1. Zr2Zn in No. 63: r2SCAN (remark: metallic, and in good metals electrons carry most of the heat) bulk-to-shear modulus ratio 2.66, vl 4.68 km/s, shear wave velocity 2.34 km/s, Debye sound velocity vD 2.63 km/s, θD 288 K, κ_min 0.71 W/mK
2. Ag3Pt3Te8 in No. 166: r2SCAN+rVV10 mean net atomic charge of Ag from Bader analysis 0.09 e, mean net atomic charge of Pt from Bader analysis -0.36 e, mean net atomic charge of Te from Bader analysis 0.10 e
3. Y4Pd3Ga16 in No. 123: r2SCAN width of the hyperbolic frequency range 0.00 eV, average interband ε₂ between 800 and 2500 nm 42
4. LiLa2Pt4Ge3 in P-4m2: r2SCAN CIE 1976 lightness 72, a* value 3, yellowness (b*) 4, chroma C* 5